| Crystal | Space group | System | Functional | Average distance between the defect P atom and 4 neighboring Si atoms [Å] |
|---|---|---|---|---|
| 4H-SiC | P63mc | Cl on C's site next to P on C's site, 4H polytype, charge 0, Cs symmetry | PBEsol at r2SCAN's lattice | 2.126 |